DFT results

Formula  System  Theory  Remark  Result
Si(110), with one F on each top Si atom  etch step (*Si)(*SiF)2SiF + NH3(g) → (*Si)(*SiF)2Si(NH2) + HF(g) (NH3 replacing F), 1.25 nm² cell  HSE06-D3(BJ)//r²SCAN+rVV10  not checked against measurements  reactant adsorption energy (negative if bound) -0.67 eV; energy of the separated products relative to the separated reactants 0.37 eV; energy of the adsorbed products relative to the separated reactants 0.11 eV; E_des of the gaseous product 0.26 eV
fragmentation of adsorbed SiBr2CH3 into CH3 and SiBr2 adspecies on Si-terminated Mo5Si3(110)  -  harmonic transition-state theory on optB88-vdW//rev-vdW-DF2  the same calculation in rev-vdW-DF2 missed its lab check on barriers  log₁₀ of the forward rate constant kf (s⁻¹) at 200 °C -0.2; log₁₀ of the forward rate constant kf (s⁻¹) at 300 °C 2.1; log₁₀ of the forward rate constant kf (s⁻¹) at 400 °C 3.7; log10 of the reverse rate constant in s⁻¹ at 300 °C, per site at unit coverages 0.6
aqueous Ga(OH)2(H2O)-AsH2 + HCl reaction (Ga–As cleavage, GaAs cluster model)  3 additional explicit water molecules, 1 M preassociated etchant, incoming ligand binds to the metal first  r²SCAN-D4/SMD//B3LYP-D4  this method missed its lab check; the metal has fewer neighbors than in many solids, so may react far more easily than its film; the metal may hold too few waters; ωB97M-V's barriers on metals are below measured ones  ΔG‡ at 25 °C (maximum rise in G from the reactants or any prior minimum) 68.1 kJ/mol; log10 of the per-bond transition state theory rate in s⁻¹ at 25 °C with 1 M preformed etchant complex 0.9
amorphous In-Ga-Zn oxide (In:Ga:Zn = 10:1:1)  O atom (bonded to 2 In and 1 Ga; to 3 In and 1 Ga without the defect; 1.68 Å from the defect) at interstitial H (charge -1; as a hydroxyl; nearest metals In at 2.4 Å, In at 2.5 Å, In at 2.7 Å, In at 2.9 Å and Ga at 3.2 Å)  r²SCAN  not checked against measurements; a learned potential made the glass; it may ionize in a larger cell; metals trap two of the electrons, and in HSE06 such forms are almost never as stable as charge +1; includes a lasting rearrangement of the glass; without the cell's charged background, about 0.2 eV higher per unit of positive charge; with the core hole its sign may differ  O 1s XPS binding energy shift (initial-state approximation) referenced to the mean of all O sites in the defect-free film -0.11 eV; initial-state contribution to the O 1s binding energy shift, referenced to the same atom with no defect present -0.05 eV
the reaction Ir(Me-amd)(CO)2* + O* → Ir(CH3NC(CH3)NCH2)(CO)2* + OH* on Ir(111) precovered with 7.4 O per nm²  1.61 nm² cell, Me-amd: N,N'-dimethylacetamidinate  harmonic transition-state theory on optB88-vdW//rev-vdW-DF2  the same calculation in rev-vdW-DF2 missed its lab check on clean surfaces' barriers; may be too fast, as any rise to the separated fragments isn't counted  log10 of the forward rate constant in site⁻¹ s⁻¹ at 200 °C and unit coverages 6.2; log10 of the forward rate constant in site⁻¹ s⁻¹ at 300 °C and unit coverages 7.7; log10 of the forward rate constant in site⁻¹ s⁻¹ at 400 °C and unit coverages 8.8
the gas-phase addition WOF4 + BCl3 → W(BCl2O)ClF4  -  r²SCAN-D4//ωB97X-D3(BJ)  not checked against measurements  activation enthalpy at 298 K relative to the separated reactants on the singlet surface 46.4 kJ/mol
conversion of surface-bound HCHO to surface-bound HCO and one H adatom on Mo(110) with acac preadsorbed at an areal density of 2.3 nm⁻²  1.75 nm² cell, acac: acetylacetonate  harmonic transition-state theory on r²SCAN+rVV10//rev-vdW-DF2  the same calculation in rev-vdW-DF2 missed its lab check on clean surfaces' barriers; the layer has a lower arrangement that the search missed; any barrier to entering the layer is left out  log10 γ (reaction probability per gas-phase collision with the surface, no blocking by the layer, 300 °C) 0.0
oxygen vacancy near the a-Hf0.5Zr0.5O2/a-SiO2 interface  0.8 Å into the amorphous SiO2 from interface 1, total charge +1, reaction: H in the O vacancy → the vacancy + H on a nearby anion  HISS + transition-state theory with a kT/h prefactor  one path at one site in one model; not checked against measurements  log10(k_forward [s⁻¹]), ZPE included, at 125 °C -1.7; log10(k_forward [s⁻¹]), ZPE included, at 400 °C 4.5; log10 of the ZPE-corrected reverse rate constant in s⁻¹ at 125 °C -9.7; log10 of the ZPE-corrected reverse rate constant in s⁻¹ at 400 °C -0.2